Calculated properties

r²SCAN predicts that AlTi (No. 123) (L10 structure, in uniaxial strain normal to (100), lateral lattice held) (remark: not checked against measurements; run without spin, though a magnetic state lies lower at the highest stress; in r2SCAN an instability sets in before the peak) has a theoretical strength σth without Poisson contraction (uniaxial strain, first Cauchy stress peak) of 24.9 GPa, a critical engineering strain εc at peak tensile stress of 27 % and an ideal strength σ_max normalised to the longitudinal elastic modulus of 0.132.